{"compound": "N2H4* → NH2NH* + H* on Cu(111)", "method": "harmonic transition-state theory on r2SCAN+rVV10//rev-vdW-DF2", "remark": "the same calculation in rev-vdW-DF2 missed its lab check on barriers", "log10 of the forward rate constant in s⁻¹ (200 °C)": 1.3, "log10 of the forward rate constant in s⁻¹ (300 °C)": 3.2, "log10 of the forward rate constant in s⁻¹ (400 °C)": 4.5, "log10 of the backward rate constant in s⁻¹ (300 °C, per site at unit coverages)": 2.0, "log10 of the reaction probability per collision from the gas (300 °C)": -4.5}
{"compound": "isolated Li⁰–Cu⁰ atom pair", "system": "most stable electronic state found, E = 0 for the dissociated atoms", "method": "scalar-relativistic Hartree-Fock", "remark": "not checked against measurements", "interaction energy (0.3 Å apart) [eV]": 726.6, "interaction energy (0.35 Å apart) [eV]": 491.6, "interaction energy (0.4 Å apart) [eV]": 347.1, "interaction energy (0.45 Å apart) [eV]": 253.8, "interaction energy (0.5 Å apart) [eV]": 190.4, "interaction energy (0.6 Å apart) [eV]": 111.0}
{"compound": "Hf-doped layered hexagonal GaN with charge-compensating cation vacancies (Hf on 6.25%, vacancies on 2.08% of cation sites), layers held flat", "system": "fully relaxed, single Ga44Hf3N48 SQS", "method": "DFT-PBEsol", "remark": "not checked against measurements", "lattice constant a [Å]": 3.327, "lattice constant c [Å]": 4.742}
{"compound": "NaCl-type GaN with Dy substituting 25% of the cations", "system": "fully relaxed, single Ga36Dy12N48 SQS", "method": "DFT-PBEsol", "remark": "the same calculation in r2SCAN+rVV10 missed its lab check", "energy relative to the wurtzite phase [meV per formula unit]": 502.8}